compound & space group & case & method & result \\
\hline
SnIn$_2$Se$_2$Te$_2$ & - & 2D slab & rVV10 & mean nearest-neighbor separation 2.903 angstrom; height difference Δz between the highest and lowest atoms 10.66 angstrom; unit-cell edge length a 4.230 angstrom; mean distance between the indium site and the 6 closest atoms 2.986 angstrom \\
NiCu$_2$Zn & No. 123 & +0.8% axial strain in the [110] direction & GGA-PBE & DOS near E$_F$ (about ±0.2 eV) 0.287 states/eV per atom; average Fermi velocity 6.299 10⁵ m/s; E$_{strain}$ 0.321 meV atom⁻¹; uniaxial stress (+ tensile, − compressive) 1.322 GPa \\